Computed values

interstitial H near the interfaces of the Hf₀.₅Zr₀.₅O₂/SiO₂/Si(001) structure, 0.6 Å into the amorphous SiO2 from interface 2, the first interface of SiO2 with Hf0.5Zr0.5O2, bonded to 1 O at charge +1, bonded to 1 Hf at charge -1 by DFT-r2SCAN (remark: one site in one model; shallow levels aren't counted; its depth differs with its charge) → stable charge state at the Si VBM 1 e, stable charge state with the Fermi level at the conduction band minimum of Si -1 e
Si vacancy near the Si₃N₄/Si(001) interface, 9.3 Å into the Si from interface 1, at a site bonded to 4 Si by DFT-HSE06 (remark: one site in one model; shallow levels aren't counted; a nearby site is lower; a lower state of another sort isn't counted; the defect moves or rebonds away from this site; the carrier is trapped on other atoms nearby) → stable charge state at the Si VBM 1 e, stable charge state with the Fermi level at the conduction band minimum of Si -2 e
interstitial hydrogen near the interface between SiO₂ and Si(111), 0.1 Å into the amorphous SiO2 from interface 1, bonded to 2 Si at charge +1, bonded to 1 Si at charge -1 by HISS (remark: one site in one model; shallow levels aren't counted; its rebonding leaves an atom further out short of a bond) → stable charge state at the Si VBM 1 e, stable charge state with the Fermi level at the conduction band minimum of Si -1 e
near-interface O vacancy with incorporated F in the Si₄O₅N₂/Si(001) stack, 0.6 Å into the amorphous Si4O5N2 from interface 1 by DFT-HSE06 (remark: one site in one model; shallow levels aren't counted) → stable charge state at the Si VBM 1 e, stable charge state with the Fermi level at the conduction band minimum of Si -1 e
F at an O vacancy near the interface of Al-doped HfO₂/SiO₂ on Si(001), 0.5 Å into the amorphous SiO2 from interface 2, the first interface of SiO2 with HfO2 by TASK (remark: one site in one model; shallow levels aren't counted; the passivant doesn't stay bonded at the defect; includes a wider rearrangement of the stack) → stable charge state at the Si VBM 1 e, stable charge state with the Fermi level at the conduction band minimum of Si -1 e